DFT results

r2SCAN predicts that CuAg2Zn3 (P-3m1, trigonal) has a density of 9.04 g/cm^3, an E_hull (compound itself excluded from the hull) of 57 meV per atom, a cohesive energy (E_coh) of 2.36 eV per atom and a D(EF) of 0.24 per eV per atom.

r2SCAN predicts that TlBaPrSc2Se2S4 (Cc, monoclinic) has a density of 5.08 g/cm^3 and an E_hull (compound itself excluded from the hull) of 63 meV per atom.

r2SCAN+rVV10 predicts that NiS2 (P-3m1) has a density of 4.35 g/cm^3, an E_hull (compound itself excluded from the hull) of 113 meV per atom, a cohesive energy (E_coh) of 4.03 eV per atom and a D(EF) of 0.41 per eV per atom. As measured, NiS2 (vaesite, pyrite type, Pa-3) has a density of 4.45 g/cm³ (X-ray density from cell).

r2SCAN predicts that PaTcSn (P-62m, hexagonal) has a density of 11.66 g/cm^3, a cohesive energy (E_coh) of 5.63 eV per atom and a D(EF) of 0.927 per eV per atom.

r2SCAN gives post-perovskite calcium titanium oxide (Cmcm, orthorhombic) a density of 4.12 g/cm^3 and a cohesive energy (E_coh) of 6.43 eV per atom. Experimentally, CaTiO3 (perovskite, Pnma) has a density of 4.01 g/cm³ (from specific gravity).

r2SCAN predicts that Ti3Ru3AsP2 (P3, trigonal) has a density of 7.65 g/cm^3, an E_hull (compound itself excluded from the hull) of 24 meV per atom, a cohesive energy (E_coh) of 5.72 eV per atom and a D(EF) of 0.81 per eV per atom.

r2SCAN gives rhombohedral mercury titanate (R3c, rhombohedral) a density of 8.53 g/cm^3, an E_hull (compound itself excluded from the hull) of 72 meV per atom and a cohesive energy (E_coh) of 4.80 eV per atom.

r2SCAN predicts that IrGe4 (P3121, trigonal) has a density of 9.16 g/cm^3, an E_hull (compound itself excluded from the hull) of 38 meV per atom, a cohesive energy (E_coh) of 4.65 eV per atom and a D(EF) of 0.23 per eV per atom.

r2SCAN predicts that barium metasilicate (BaSiO3) (P63/mmc, hexagonal) has a density of 5.49 g/cm^3, an E_hull (compound itself excluded from the hull) of 191 meV per atom and a cohesive energy (E_coh) of 6.10 eV per atom. When BaSiO3 (orthorhombic, P212121) is measured, the density is 4.399 g/cm³ (298 K).

r2SCAN predicts that Sc6ZrTe9 (P-31m) has a density of 5.58 g/cm^3, an E_hull (compound itself excluded from the hull) of 75 meV per atom, a cohesive energy (E_coh) of 4.47 eV per atom and a D(EF) of 0.57 per eV per atom.

r2SCAN+rVV10 predicts that Mo4SiSe8 (F-43m, cubic) has a density of 6.63 g/cm^3 and a cohesive energy (E_coh) of 4.53 eV per atom.

r2SCAN+rVV10 gives PtInSb (F-43m, cubic) a density of 10.69 g/cm^3, an E_hull (compound itself excluded from the hull) of 114 meV per atom, a cohesive energy (E_coh) of 4.30 eV per atom and a D(EF) of 0.293 per eV per atom.

r2SCAN predicts that ScMnRh2 (P4/mmm, tetragonal) has a density of 8.30 g/cm^3, an E_hull (compound itself excluded from the hull) of 43 meV per atom, a cohesive energy (E_coh) of 5.29 eV per atom and a D(EF) of 0.36 per eV per atom.

r2SCAN predicts that Cu2Au (Cmmm) has a density of 13.23 g/cm^3, an E_hull (compound itself excluded from the hull) of 5 meV per atom, a cohesive energy (E_coh) of 3.78 eV per atom and a D(EF) of 0.28 per eV per atom.

r2SCAN predicts that Sr2Hf7O16 (R-3) has a density of 8.92 g/cm^3, an E_hull (compound itself excluded from the hull) of 4 meV per atom and a cohesive energy (E_coh) of 7.48 eV per atom.

r2SCAN-L gives L10 NiZn a density of 8.74 g/cm^3 and a D(EF) of 0.29 per eV per atom.